DFT results

adsorbate-free Ir(111), surface Ir atom (bonded to 9 Ir, and to Cl of the adsorbate; level with the adsorbate-free surface's top heavy atom; one of 2 alike) beside intact adsorbed BCl3, adsorbed at an areal density of 0.98/nm² | PBEsol ΔSCF on r2SCAN+rVV10 geometries (remark: its lab check passed, but had no case like this; at best metastable, as a reacted form is lower) | Ir 4f7/2 core-level binding energy relative to E_F (calibrated against one experimental peak) 60.60 eV | iridium 4f7/2 core-electron binding energy shift (ΔCEBE) from the same level in the substrate -0.20 eV